Q: What does HSE06 (partly with r2SCAN force constants) + T-matrix and Boltzmann transport give for the Pt_{Ga} defect in IGZO (R3m, rhombohedral) (modeled as ordered, uncharged defects at 1E20/cm³, 1 unpaired e⁻ each) (remark: the same calculation in r2SCAN missed its lab check; leaves out scattering by the defect's spin or reorientation; the real, disordered material conducts heat much less well)?
A: The mean inverse phonon lifetime at 0.5 THz from the defect mass difference alone is 0.019 ns⁻¹, the mean inverse phonon lifetime at 1 THz from the defect mass difference alone is 0.34 ns⁻¹, the mean inverse phonon lifetime at 1.5 THz from the defect mass difference alone is 2.4 ns⁻¹, the mean inverse phonon lifetime at 2 THz from the defect mass difference alone is 8.5 ns⁻¹, the mean inverse phonon lifetime at 3 THz from the defect mass difference alone is 17 ns⁻¹ and the mean inverse phonon lifetime at 4 THz from the defect mass difference alone is 45 ns⁻¹.

Task: estimate the r2SCAN+rVV10 result for the reaction Si-O + HCl → Si-Cl + H-O of one molecule with one Si-O bond in densified form of amorphous SiO₂ (IS, molecule beside a single 1.64 Å bond chosen for low ETS, 4 O around the attacked Si and 2 Si around the leaving O, whose other bond lies at 133° to this one) (remark: the glass is a bond-switching model).
Answer: separation between the Si under attack and the departing O 1.66 angstrom, d(Si–Cl) between the attacked atom and the Cl from the molecule 3.16 angstrom, distance between the attacking molecule's chlorine and the transferring hydrogen 1.29 angstrom and O···H distance (leaving atom to transferred atom) 1.87 angstrom

Task: estimate the HSE06 result for the Feᵢ defect in beta-trisilicon tetranitride (lowest formation energy configuration for each q) (remark: the supercell may bias an open shell's anisotropy; not checked against measurements).
Answer: lowest principal elastic dipole moment at charge 0 (positive sign: defect expands the lattice) -0.3 eV, median of the three elastic dipole tensor eigenvalues for the defect with charge 0 (positive when the crystal tends to expand) -0.3 eV and largest eigenvalue of the defect force-dipole tensor at charge 0 (positive when the defect expands the lattice) 7.5 eV

Task: estimate the r2SCAN result for an In atom (bonded to 4 O; to 5 O without the defect; 2.86 Å from the defect) at an O vacancy holding two H (charge 0; as two H on metals; the missing O was bonded to 2 In and 1 Ga; nearest metals Ga at 1.9 Å, Ga at 2.7 Å, In at 2.9 Å, Ga at 3.2 Å and In at 3.3 Å) in amorphous In-Ga mixed oxide with a molar In-to-Ga ratio of 1:2 (remark: not checked against measurements; a learned potential made the glass; with the core hole its sign may differ).
Answer: initial-state In 1s core-level binding energy shift relative to the In average in the defect-free film -0.16 eV and initial-state In 1s core-level binding energy shift relative to the same atom in the defect-free structure 0.00 eV

Task: estimate the r2SCAN on HSE06 geometries result for Ge on Al's site next to Y on Al's site in α-Al2O3 (R-3c) (charge 0, spin 1/2, about C3 symmetry, nucleus: O with 3 Al at 1.84 to 1.96 Å and 1 Ge at 1.98 Å, 1.98 Å from the atom with the most spin, mean of 3 alike) (remark: this charge is never the stable one; in a test radical the isotropic part was over 25% off the all-electron value).
Answer: ¹⁷O hyperfine coupling (Axx + Ayy + Azz)/3 -132 MHz and anisotropic ¹⁷O hyperfine coupling constant b (A∥ = a + 2b) -18.8 MHz

Q: What does PBEsol give for perovskite PbTiO3 with 2 Zr for Ti in 8 formula units (one quasi-random cell, stress-free, space group P4mm, pseudocubic axes a ≤ b ≤ c, single domain at 0 K and fixed strain) (remark: the same calculation in r2SCAN+rVV10 missed its lab check; functionals give different forms of the perovskite cell; the cell is polar, so this may be a frozen ferroelectric's response)?
A: The mean static relative permittivity is 87.1, the static dielectric constant along a is 120, the static dielectric constant along b is 120 and the static dielectric constant along c is 22.3.

Q: What does r2SCAN give for the C54 TiSi₂(001)/wurtzite AlN(000-1) (N-terminated) coincidence interface with Ti at a substitutional Si site (one antisite atom per 0.79 nm², matched at 4:9 surface cells, rotated by 0.1°, AlN strained by 2.5% and 1.9%, with a the shortest axis and c the longest) (remark: this method missed its lab check; an idealized interface, with no sites tried inside the AlN; the conductor would break within itself first; the fracture surfaces are metastable)?
A: The Rice–Wang ΔW per antisite atom segregated to the TiSi₂ fracture surface (negative if embrittling) is 0.46 eV and the work-of-separation change per unit area with the antisite atom on the TiSi₂ fracture surface is 0.09 J m-2.

Q: What does HISS give for the Hg_{In} defect in bixbyite diindium trioxide (on In bonded to 6 O at 2.19 Å on average, magnetization 0 μB per cell at charge +1 and 1 μB per cell at charge 0) (remark: a lower electronic state was found; the host also self-traps holes; such barriers missed their lab check, and real ones can be far lower)?
A: The classical activation energy for hole capture at charge 0, from the CC diagram is 0.02 eV and the Marcus hole-capture barrier, q = 0 is 0.00 eV.

Task: estimate the RPBE//r2SCAN+rVV10 result for the ligand transfer F* + BBr3 → Br* + BFBr2, which hands Br to a top Hf atom (originally bonded to 5 F and 1 O) on non-crystalline HfO₂ with 6.7 F atoms per square nanometre (periodic surface cell, 1.19 nm² in area) (remark: r2SCAN+rVV10 missed its lab check on barriers; no saddle was found; one patch of a glass that a learned potential made; the surface is metastable, as it has a lower form).
Answer: activation energy from the adsorbed state -0.63 eV

Q: What does HSE06 (partly with r2SCAN force constants) + T-matrix and Boltzmann transport give for the Pt_{Ga} defect in wurtzite gallium mononitride (1 × 10^20 defects per cm^3, each with charge -1 and 2 unpaired electrons, no scattering by free carriers, mean over crystal directions) (remark: the same calculation in r2SCAN missed its lab check on dopants that give free carriers; the defect's scattering is probably a little low; leaves out scattering by the defect's spin or reorientation)?
A: The κL (300 K, boundary MFP 20 nm) is 15.6 W/m·K, the κL (300 K, boundary MFP 100 nm) is 30.6 W/m·K and the κL (300 K, boundary MFP 1000 nm) is 44.6 W/m·K.

Task: estimate the ωB97M-V//ωB97X-D3(BJ) result for the reactant complex of the gas-phase reaction Ru(C2H5)Cp(CO)2 + Si(OH)(OSiH3)3 → Ru(OSi(OSiH3)3)Cp(CO)2 + C2H6 (singlet; second reactant: a molecular model of a lone silanol; surface modeled: silica) (remark: not checked against measurements).
Answer: enthalpy relative to the separated reactants at 298 K -28.7 kJ/mol

Task: estimate the r2SCAN result for interstitial Ag in BN (F-43m) (remark: this charge state isn't settled; may be far off, from a poor partition).
Answer: Bader charge on Ag for defect charge state q = +3 0.81 e

Task: estimate the r2SCAN-D4//ωB97X-D3(BJ) result for gaseous Al(acac)3 (name: tris(acetylacetonato)aluminium) (remark: not checked against measurements; this method's vertical and adiabatic electronic energies are in an impossible order, so at least one is poor).
Answer: ionization energy without geometry relaxation 7.41 eV and adiabatic ionization energy 7.47 eV

Task: estimate the r2SCAN+rVV10 with HSE06 band edges result for the Rh_{Mg} defect in Mg₃CdTe₄ (P-43m, cubic) (ordered alloy, under the most favorable growth conditions for the defect, Δμ_Rh = -0.04 eV and Δμ_Mg = -1.28 eV relative to the elemental phases) (remark: the defect may not keep this charge in a larger cell; an unsure finite-size correction; not checked against measurements).
Answer: defect formation energy at the valence band maximum (q = +3) 1.62 eV

Q: What does ωB97M-V/SMD//B3LYP-D4 give for the cleavage of the Si–O bond by H₃PO₄ in water for the Si(GeH₃)₃-OH cluster model of SiGe (microsolvated by 3 additional H2O, c(etchant) = 1 mol/L, direct path without an adduct) (remark: this method missed its lab check)?
A: The ΔG‡ at 25 °C (maximum rise in G from the reactants or any prior minimum) is 67.8 kJ/mol, the decadic logarithm of the Eyring–Polanyi rate per bond in s⁻¹ at 25 °C with etchant at 1 mol dm⁻³ is 0.9 and the log_10 of the second-order transition-state theory rate constant per bond in M⁻¹ s⁻¹ (25 °C, dilute limit) is 0.9.

Task: estimate the ωB97M-V/C-PCM//B3LYP-D4 result for the aqueous cleavage of the Si-Si bond of SiH2(SiH3)-SiH3 (a cluster model of silicon) by HF2⁻ (2 further explicit waters, etchant at 1 mol/L, associative path) (remark: this method missed its lab check).
Answer: reactant-complex free energy at 25 °C, referenced to the free reactants 35.3 kJ/mol, G_rel of the 1st TS (forming Si–F bond, 25 °C, zero at separated reactants) 68.3 kJ/mol, ΔG for forming the first intermediate, an adduct, from the separate reactants at 25 °C 61.3 kJ/mol, relative Gibbs energy ΔG of INT2 (bond cleaved, incoming group bound to the central atom, 25 °C, separated reactants as zero) 97.2 kJ/mol, Gibbs energy ΔG at 25 °C of the third TS referenced to the separated reactants (Si–O bond formation accompanied by 2 hydrogen transfers) 94.9 kJ/mol and G_rel of the product complex (25 °C, reference: infinitely separated reactants) -66.4 kJ/mol

Q: What does PBEsol on r2SCAN geometries give for vacancy-mediated Os diffusion in ditantalum carbide (P-3m1, trigonal) (replacing tantalum, with a tantalum-site vacancy as its partner) (remark: not checked against measurements)?
A: The vacancy–solute binding energy, positive for attraction is 0.34 eV.

Task: estimate the r2SCAN+rVV10 result for 2H-MoTe₂ (P63/mmc) substitutionally doped with technetium to 5.4×10²⁰ cm⁻³ (4.17% of the molybdenum sites) (bulk layered crystal, periodic array of neutral dopants, at the undoped r2SCAN+rVV10 lattice, a competing form, site symmetry -6m2) (remark: not checked against measurements).
Answer: energy relative to the favored configuration with site symmetry mm2 0.08 eV, average Tc nearest-neighbor distance 2.685 angstrom, off-centre displacement of technetium 0.00 angstrom and magnetic moment per impurity atom 0.98 Bohr magnetons

Q: What does r2SCAN+rVV10 give for an MFM capacitor of P4mm-phase PbZr₀.₅Ti₀.₅O₃ (001) with its O-terminated RuO₂(101) top and bottom electrodes shorted (11 cation planes thick, ending in (Zr,Ti)O2, ordered alloy, rutile RuO2 strained to fit the film, abrupt single-domain model, planes counted from the interface that the polarization points away from) (remark: not checked against measurements; the electrode is strained by up to 5.5%; an electrode reconstructed)?
A: The layer-projected DOS at the Fermi energy, cation layer 1 is 0.044 per eV per cation, the layer-projected DOS at the Fermi energy, cation layer 2 is 0.0082 per eV per cation, the layer-projected DOS at the Fermi energy, cation layer 3 is 0.0010 per eV per cation, the layer-projected DOS at the Fermi energy, cation layer 4 is 0.00028 per eV per cation, the layer-projected DOS at the Fermi energy, cation layer 5 is 5.4e-05 per eV per cation and the layer-projected DOS at the Fermi energy, cation layer 6 is 2.4e-05 per eV per cation.

Q: What does r2SCAN+rVV10 give for the ligand transfer F* + SiCl(CH3)3 → Cl* + SiF(CH3)3, which hands Cl to a top Ga atom (originally bonded to 5 F) on GaF₃(01-12) at its fivefold site (periodic surface cell, 2.01 nm² in area) (remark: this method missed its lab check on barriers; a lower path may exist; a more strongly bound state lies off this path; the ligand ends on another atom)?
A: The overall barrier including desorption (largest rise from any state to a later one) is 0.95 eV.

Q: What does r2SCAN ΔSCF give for an In atom (with a share of the trapped electrons; neighbours O at 2.10, 2.18, 2.26, 2.26 and 2.33 Å; nearest metal In at 3.13 Å; 1.9 Å from the defect) at an O vacancy (charge 0; the missing O was bonded to 4 In; nearest metals In at 1.8 Å, In at 1.9 Å, In at 2.4 Å, In at 2.5 Å and Ga at 3.5 Å) in amorphous In-Ga mixed oxide with a molar In-to-Ga ratio of 2:1 (remark: not checked against measurements; a learned potential made the glass)?
A: The In 3d chemical shift in binding energy, referenced to the average of all In sites in the defect-free film is -0.55 eV.

Task: estimate the RPBE//rev-vdW-DF2 result for the reaction Si2H6* → 2 SiH3* on Si-terminated PtSi(011) (axes b < a < c) precovered with 15.8 Si per nm² (slab area 1.58 × 10⁻¹⁴ cm² per cell) (remark: the surface itself rearranges; the layer rearranges into a lower form than its reference; the search may have missed a lower arrangement of the layer).
Answer: reverse activation barrier from the separately adsorbed products 2.46 eV

Task: estimate the LDA on r2SCAN+rVV10 geometries result for a slab model of the antipolar orthorhombic Pbca Hf₀.₅Zr₀.₅O₂ (001) surface (free-standing, 6 cation layers) (orientation referred to a 10.0 Å × 5.2 Å × 5.1 Å cell, cation planes alternately Hf and Zr, 2 surface O replaced 1:1 with NH per 53 Å² on each face) (remark: not checked against measurements).
Answer: surface energy σ (mean of both faces, relative to the crystal and free NH3 and H2O at 0 K) 2.60 J m-2, energy with respect to the bulk monoclinic (P21/c) phase and isolated NH₃ and H₂O molecules at 0 K 736.5 meV per cation and energy of the parent bulk crystal relative to the bulk monoclinic (P21/c) phase 27.2 meV per cation

Q: What does HSE06-D3(BJ)//r2SCAN+rVV10 give for the etch step (*Si)3Si(OCH3) + HCl(g) → (*Si)2SiCl(OCH3) + *SiH (HCl breaking the Si-Si back bond) on (111) surface of silicon with every outermost atom terminated by a single hydrogen atom (simulation box with 1.15 nm² in-plane area) (remark: not checked against measurements)?
A: The energy of adsorption before reaction (negative = favourable) is -0.37 eV and the energy of the product state with respect to the non-interacting reactants is -0.08 eV.